When the HF-assisted hydrolysis of the B–F bond of [B(OH)F2-F]⁻ in aqueous solution (3 additional explicit water molecules, 1 M etchant, dissociative pathway) is calculated with DLPNO-CCSD(T)/CBS//B3LYP-D4 plus ωB97M-V/SMD solvation (remark: this method missed its lab check; the change with temperature is unreliable; rough, as its top isn't a saddle), the log10 of the Eyring rate per bond in s⁻¹ (80 °C, 1 mol/L of etchant) is -1.3.

When InMe3 adsorbed on Si(111), with one CH3 on each top Si atom (molecularly adsorbed at 0.87 per nm²) is calculated with RPBE-D3//r²SCAN+rVV10 (remark: not checked against measurements), the adsorption energy (negative if bound) is -0.42 eV.

When an H on metal at an O vacancy holding one H (charge +1) in InGaZnO4 quenched into the amorphous state at 270 K ps⁻¹ is calculated with r2SCAN (remark: such values missed their lab check, which had only other elements; a learned potential made the glass; some sites include a lasting rearrangement of the glass), the size of the quadrupole coupling C_Q of ²H (mean over 24 sites) is 0.061 MHz, the size of the quadrupole coupling C_Q of ²H (lowest of 24 sites) is 0.030 MHz, the size of the quadrupole coupling C_Q of ²H (highest of 24 sites) is 0.089 MHz, the scatter (1σ) of the size of the quadrupole coupling C_Q of ²H (over 24 sites) is 0.015 MHz, the size of the quadrupole coupling C_Q of ²H (mean over the 4 sites where it's bonded to 1 Ga) is 0.076 MHz and the size of the quadrupole coupling C_Q of ²H (mean over the 4 sites where it's bonded to 1 Ga and 1 Zn) is 0.069 MHz.

When O at the coincidence interface of Mo(110) with O-terminated α-quartz SiO2(0001) (A = 1.19 nm² per solute, coincidence lattice of 17:6 surface meshes, azimuthal rotation 4.7°, SiO2 strained by -0.9% and -4.3%) is calculated with PBEsol (remark: the same calculation in r2SCAN missed its lab check; an idealized interface, with no sites tried inside the SiO2; the partner has distorted; the conductor would break within itself first; the fracture surfaces are metastable; the bare oxygen-rich face may have a lower form), the Rice-Wang change in the work of separation per solute atom (negative if embrittling) (solute on the Mo fracture surface) is -1.20 eV.